Crystal & Case & Theory & Remark & Lower limit of log_10[R$_{uptake}$(Ru(0001))/R$_{uptake}$(Al$_{2}$O$_{3}$)] at 150 °C & Upper bound of log_10(r_Ru(0001)/r_Al$_{2}$O$_{3}$), r = uptake rate, at 150 °C \\
\hline
clean Ru(0001) vs. amorphous Al$_{2}$O$_{3}$ with 7.2 OH/nm² & initial uptake of (2,4-dimethylpentadienyl)(ethylcyclopentadienyl)ruthenium with no inhibitor, precursor partial pressure 10 Pa & transition-state theory on optB88-vdW//r2SCAN+rVV10 (no better than guessing on published processes) & r2SCAN+rVV10 missed its lab check on sticking probabilities; first steps on ideal surfaces, not a film's selectivity; one patch of a glass that a learned potential made; the limits are for a further step that takes 1 s or no time; the slab has a lower form; this approach missed its lab check on selectivity; uptake on Ru(0001) may be too high & 0.0 & 5.5 \\